{"compound": "reaction Ru(acac)2(CO)2* + O* → Ru(acac)2(CO)* + CO2* on Ru(10-11)", "system": "acac: acetylacetonate", "method": "r2SCAN+rVV10//rev-vdW-DF2", "remark": "this method puts whole depositions too far uphill", "reaction energy at infinite separation of the adsorbed species [eV]": 0.30}